First-principles data

C13SbN2H11Br2 (Cm) by r2SCAN+rVV10 -> formation energy -0.08 eV/atom